DFT results

[r2SCAN meta-GGA] thallium gallium diselenide (TlGaSe2) in I4/mcm, No. 140: E_form = -0.68 eV atom⁻¹
[GGA-PBEsol] Au3V8Li2H7 in I4mm, No. 107: D_calc = 8.79 g cm⁻³, DOS at EF = 0.54 per eV per atom
[r2SCAN, from the optical spectrum] Cs4CdC16 in P-3m1: free-carrier plasma energy = 2.33 eV
[r2SCAN+rVV10] Ag2ZnSnO4 in Pna21: magnetization M = 0.00 μB per atom